- Mg4AgCu (I422), (100)-oriented surface, 9.7 Å thick film: HISS (remark: doubtful) density of states within about 0.2 eV of the Fermi level 0.334 states/eV per atom
- Y3PTe2 (P-3m1): PBEsol density of states within about 0.2 eV of the Fermi level 0.452 states/eV per atom, shear modulus (Hill average) 40.62 GPa, Young's modulus (Hill average) 103.0 GPa, elastic constant C11 127.4 GPa, elastic constant C12 35.92 GPa, elastic constant C13 58.75 GPa
- La3Bi7, (010) film, about 13 Å thick, with As for the outermost Bi: rev-vdW-DF2 density of states within about 0.2 eV of the Fermi level 0.523 states/eV per atom
- Ti2CF2 (P-3m1), 2D form, 3L: LDA (VWN) density of states within about 0.2 eV of the Fermi level 0.364 states/eV per atom
- Fe3Al2 (Fdd2), (010)-oriented surface, 9.2 Å thick film: PBEsol density of states within about 0.2 eV of the Fermi level 0.786 states/eV per atom, spin polarisation near the Fermi level -36.90 %, largest spin moment on one atom 2.378 μB
- TiV6Mo5, film with its surfaces parallel to the (010) planes, parent-cubic {110} orientation, with a thickness of about 13 Å: r2SCAN density of states within about 0.2 eV of the Fermi level 1.128 states/eV per atom
- C14 Laves phase TiCr2, (10-10)-oriented surface, 12.5 Å thick film: HSE06 density of states within about 0.2 eV of the Fermi level 0.582 states/eV per atom
- SnGe3 (R-3): HISS density of states within about 0.2 eV of the Fermi level 0.138 states/eV per atom
- SrRhGa (P4/nmm): PBEsol density of states within about 0.2 eV of the Fermi level 0.317 states/eV per atom
- FeRhCu2 (I-4m2), (100)-oriented surface, 7.3 Å thick film: r2SCAN density of states within about 0.2 eV of the Fermi level 0.582 states/eV per atom, spin polarisation near the Fermi level -53.24 %, largest spin moment on one atom 3.427 μB
- Sc3NiCu2 (Cmmm), (010) surface, 20.2 Å film: r2SCAN+rVV10 density of states within about 0.2 eV of the Fermi level 0.724 states/eV per atom
- PdAu6In2 (C2/m), (010)-oriented surface, 8.2 Å thick film: r2SCAN+SOC (remark: doubtful) density of states within about 0.2 eV of the Fermi level 0.293 states/eV per atom
- LaIrZn (Pnma), (010)-oriented surface, 8.3 Å thick film: HSE06 density of states within about 0.2 eV of the Fermi level 0.309 states/eV per atom
- ScGe3 (Cmcm), (001)-oriented surface, 7.6 Å thick film: LDA density of states within about 0.2 eV of the Fermi level 0.413 states/eV per atom
- Ca3RhIn3Ge2 (P-62m), (10-10)-oriented surface, 6.3 Å thick film: r2SCAN+D3(BJ) density of states within about 0.2 eV of the Fermi level 0.749 states/eV per atom
- MgLaPt (P4/nmm), (100)-oriented surface, 4.2 Å thick film: PBEsol density of states within about 0.2 eV of the Fermi level 0.733 states/eV per atom
- heazlewoodite-type Ni3Se2: HSE06 density of states within about 0.2 eV of the Fermi level 0.329 states/eV per atom
- CuAl5, film with its surfaces parallel to the (110) planes, ~9 Å thick ({111} of the parent cubic lattice), outermost Al replaced by Mg: LDA density of states within about 0.2 eV of the Fermi level 0.431 states/eV per atom
- FeCo5Zn2 (I4/mmm): HSE06 density of states within about 0.2 eV of the Fermi level 0.325 states/eV per atom, spin polarisation near the Fermi level -31.57 %, largest spin moment on one atom 3.171 μB
- 1T-Ta2CS2 (P-3m1): rVV10 density of states within about 0.2 eV of the Fermi level 0.266 states/eV per atom
- NbPt8 (I4/mmm), (001) surface, 3.9 Å film: r2SCAN density of states within about 0.2 eV of the Fermi level 0.931 states/eV per atom
- IrCo7 (R-3m), (11-20)-oriented surface, 6.3 Å thick film: r2SCAN (remark: doubtful: the cells may be in different spin or electronic states, so their differences needn't come from the stated change) density of states within about 0.2 eV of the Fermi level 0.925 states/eV per atom, spin polarisation near the Fermi level -55.73 %, largest spin moment on one atom 2.124 μB
- NbPt2 (I4/mmm): TASK density of states within about 0.2 eV of the Fermi level 0.398 states/eV per atom, mean Fermi velocity 5.549 10⁵ m/s
- BaAg4Sb2 (P42/mnm), (001) surface, 11.2 Å film: PBEsol density of states within about 0.2 eV of the Fermi level 0.255 states/eV per atom